1. clean tungsten (110) surface, bis(ethylbenzene)molybdenum adsorbed on a full inhibitor layer of butanethiol (bound by BuSH → C4H9S* + ½ H2; 6.1 per nm²), less one molecule per cell,, surface cell area 1.48 nm²: rev-vdW-DF2//r2SCAN+rVV10 (remark: not checked against measurements; a structure isn't fully relaxed; the reference layer relaxed to a lower form) molecular adsorption energy (negative if bound) -0.43 eV
2. O-terminated TiN(111) with 1 ML O on the sites of the next N layer and H on 1/3 of the O atoms, HfCl4 adsorbed on a full inhibitor layer of 3-hexyne (bound by hexyne + H* → C6H11*; 3.1 per nm²), less one molecule per cell,, surface cell area 1.62 nm²: rev-vdW-DF2//r2SCAN+rVV10 (remark: not checked against measurements) molecular adsorption energy (negative if bound) -0.46 eV
3. chlorinated monoclinic HfO2(-111), with 2.3 terminal Cl and 6.9 bridging Cl per nm², aniline adsorbed, 1.31 nm² cell: r2SCAN+rVV10 (remark: not checked against measurements; includes the strain of a crowded layer) molecular adsorption energy (negative if bound) -0.66 eV
4. bare Ru(0001), TiI4 adsorbed on a full inhibitor layer of aniline (bound by aniline → C6H6N* + ½ H2; 1.9 per nm²), 1.57 nm² cell: rev-vdW-DF2//r2SCAN+rVV10 (remark: not checked against measurements) molecular adsorption energy (negative if bound) -3.12 eV
5. a-SiO2 with a surface OH coverage of 4.1 per nm², bis(1-dimethylamino-2-propoxo)copper adsorbed on a full inhibitor layer of (dimethylamino)trimethylsilane (bound by SiMe3(NMe2) + H* → SiC3H9* + C2H7N; 2.8 per nm²), less one molecule per cell,, surface cell area 1.45 nm²: HSE06-D3(BJ)//r2SCAN+rVV10 (remark: not checked against measurements; one patch of a glass that a learned potential made; the slab has a lower form) molecular adsorption energy (negative if bound) -1.13 eV